First-principles data

We ran r²SCAN+rVV10 on TiNb₃Te₃I₅ in Cm and found that its shear modulus is 25 GPa and its Young's modulus is 63 GPa.